Calculated properties

[GFN1-xTB (tight binding)] SnGe15 (P-42m): density of states N(E) averaged over approximately EF ± 0.4 eV = 0.069 states/eV per atom
[DFT (r2SCAN)] Nb2MnPd (P4/mmm), Pt substituting for Pd, 1 in 8: density of states N(E) averaged over approximately EF ± 0.4 eV = 0.707 states/eV per atom
[DFT (PBEsol)] Y2TeS (P6_3/mmc, hexagonal), V_S× center, 32 atoms per supercell: density of states N(E) averaged over approximately EF ± 0.4 eV = 0.415 states/eV per atom
[HISS] Sr2Pt4Zn3Al (P-4m2, tetragonal): density of states N(E) averaged over approximately EF ± 0.4 eV = 0.277 states/eV per atom
[DFT (LDA)] HfCrAl6 (P4/mmm, tetragonal): density of states N(E) averaged over approximately EF ± 0.4 eV = 0.472 states/eV per atom, spin polarization ratio near the Fermi energy = 10.19 %, max. atomic spin moment ms = 1.737 Bohr magnetons
[DFT (r2SCAN)] Ag4Zn3 (I4/mmm, tetragonal), Ag_Zn× center (next to 4 Ag and 8 Zn), 35 atoms per supercell (remark: doubtful): density of states N(E) averaged over approximately EF ± 0.4 eV = 0.269 states/eV per atom
[DFT (r2SCAN)] Hf6Ta2C5N3 (Pm, monoclinic), V_Hf× center (site 6 of 6), 32 atoms per supercell: density of states N(E) averaged over approximately EF ± 0.4 eV = 0.226 states/eV per atom
[mBEEF] Pt6AgSn (P4/mmm): density of states N(E) averaged over approximately EF ± 0.4 eV = 0.820 states/eV per atom
[DFT (r2SCAN)] La3W2N6 (I4/mmm, tetragonal): density of states N(E) averaged over approximately EF ± 0.4 eV = 0.347 states/eV per atom
[DFT (PBEsol)] CaCuO2 (P4/mmm), Se substituting for O, 1 in 16: density of states N(E) averaged over approximately EF ± 0.4 eV = 0.222 states/eV per atom
[DFT (LDA)] Ca9Bi3N2 (P-3m1, trigonal), V_Ca× center (13-fold site), 28 atoms per supercell: density of states N(E) averaged over approximately EF ± 0.4 eV = 0.187 states/eV per atom
[DFT (r2SCAN)] Ba2Ag3In6 (P-62m, hexagonal): density of states N(E) averaged over approximately EF ± 0.4 eV = 0.455 states/eV per atom
[LAK] Hf2Ir (I4/mcm), Ag substituting for Ir, 25% Ag: density of states N(E) averaged over approximately EF ± 0.4 eV = 0.967 states/eV per atom
[DFT (PBEsol)] Ti3WAl2C2 (P3m1, trigonal), Al_C× center (next to 6 Ti), 32 atoms per supercell: density of states N(E) averaged over approximately EF ± 0.4 eV = 0.458 states/eV per atom
[DFT (PBEsol)] La2PTe (R3m, rhombohedral): density of states N(E) averaged over approximately EF ± 0.4 eV = 0.503 states/eV per atom
[OFR2] Pt4NiAu (P4/mmm, tetragonal): density of states N(E) averaged over approximately EF ± 0.4 eV = 1.099 states/eV per atom, spin polarization ratio near the Fermi energy = -12.81 %, max. atomic spin moment ms = 0.892 Bohr magnetons
[hybrid DFT (HSE06)] Ca4PtBiO (I4mm, tetragonal), V_Bi× center, 35 atoms per supercell: density of states N(E) averaged over approximately EF ± 0.4 eV = 0.291 states/eV per atom
[hybrid DFT (HSE06)] Zr4NiS8 (C2/m): density of states N(E) averaged over approximately EF ± 0.4 eV = 0.222 states/eV per atom
[DFT (PBEsol)] W2B (I4/mcm, tetragonal), Fe_W center, 25% Fe-doped: density of states N(E) averaged over approximately EF ± 0.4 eV = 0.622 states/eV per atom, spin polarization ratio near the Fermi energy = -17.69 %, total spin moment ms of the cell = 0.597 Bohr magnetons, max. atomic spin moment ms = 0.635 Bohr magnetons
[LAK] La2Pt4Al3Sn (P-4m2, tetragonal), V_Pt× center (site 1 of 3), 30 atoms per supercell: density of states N(E) averaged over approximately EF ± 0.4 eV = 0.491 states/eV per atom
[MS0] Ni3Si (Pm-3m): density of states N(E) averaged over approximately EF ± 0.4 eV = 0.563 states/eV per atom
[N12] Au6Ag5Ge (Immm, orthorhombic), Ag_Au× center (next to 6 Ag, 4 Au and 2 Ge), 36 atoms per supercell: density of states N(E) averaged over approximately EF ± 0.4 eV = 0.299 states/eV per atom
[hybrid DFT (HSE06)] Ti2NbTaCo4Si4 (Pmm2): density of states N(E) averaged over approximately EF ± 0.4 eV = 0.453 states/eV per atom
[WC] Ta2Nb3VC3 (P3m1, trigonal): density of states N(E) averaged over approximately EF ± 0.4 eV = 0.469 states/eV per atom